Q: What does HSE06+D3 give for POI3 in Pmn21 (+1.5% uniaxial strain along [001])?
A: The first-shell I bond distance (max.) is 2.903 Å and the mean transverse normal strain is -0.225 %.

Q: What does r²SCAN+rVV10 give for CdGeI4 in C2/m (at 4 GPa)?
A: The first-shell I bond distance (max.) is 2.950 Å and the (V − V<sub>0</sub>)/V<sub>0</sub> is -12.92 %.

Q: What does HSE06+D3 give for GeH<sub>2</sub>ClI in Pna2<sub>1</sub>, #33 (at 8 GPa)?
A: The first-shell I bond distance (max.) is 2.510 Å and the (V − V<sub>0</sub>)/V<sub>0</sub> is -36.31 %.

Q: What does r²SCAN+rVV10 give for SnBrI in Pnma, #62 (+1% biaxial strain in the (001) plane)?
A: The first-shell I bond distance (max.) is 3.072 Å and the perpendicular strain ε<sub>⊥</sub> along the (001) normal is -0.901 %.